DFT results

orthorhombic Fe$_3$AuO (Cmcm, orthorhombic)
functional: r2SCAN
stiffness matrix element C$_{11}$: 256 GPa
stiffness matrix element C$_{12}$: 113 GPa
stiffness matrix element C$_{13}$: 101 GPa
stiffness matrix element C$_{22}$: 289 GPa
stiffness matrix element C$_{23}$: 119 GPa
stiffness matrix element C$_{33}$: 243 GPa

HfZrCoAs (P21/m)
functional: r2SCAN
stiffness matrix element C$_{44}$: 108 GPa
stiffness matrix element C$_{55}$: 78.6 GPa
stiffness matrix element C$_{66}$: 103 GPa
stiffness matrix element C$_{15}$: -15.5 GPa
stiffness matrix element C$_{25}$: 3.1 GPa
stiffness matrix element C$_{35}$: -15.1 GPa